DFT results

A (11-20) slab of In1 N2 Sc1 (R-3m) (6.5-Å-thick slab) was studied in LDA (remark: doubtful: it includes the strain energy of another functional's geometry), where its E_surf equals 2.2 J m-2.
A (010) slab of Ag2 Al5 Cu2 Ni1 (Cm) (6.1-Å-thick slab) was studied in PBE (remark: doubtful: it includes the strain energy of another functional's geometry), where its E_surf equals 1.2 J m-2.
A (100) slab of As3 Ga5 P2 (Imm2) (3.9-Å-thick slab) was studied in PBEsol, where its E_surf equals 0.6 J m-2.
Within PBE, a (110) slab of Li1 N1 O2 (Imm2) (13.9-Å-thick slab) is found to have an E_surf of 0.1 J m-2.
Within PBEsol, a (110) slab of C5 W6 (C2/m) (13.1-Å-thick slab) is found to have an E_surf of 2.4 J m-2.
A (11-20) slab of S1 Se1 Zn2 (R3m) (5.8-Å-thick slab) was studied in TPSS (remark: doubtful: it includes the strain energy of another functional's geometry), where its E_surf equals 0.4 J m-2.
Within PBE, a (100) slab of Al1 Ga2 P3 (Imm2) (5.8-Å-thick slab) (remark: doubtful: it includes the strain energy of another functional's geometry) is found to have an E_surf of 0.9 J m-2.
A (010) slab of N1 O2 Sr1 Ta1 (Pmc2_1) (5.7-Å-thick slab) was studied in PBEsol, where its E_surf equals 1.3 J m-2.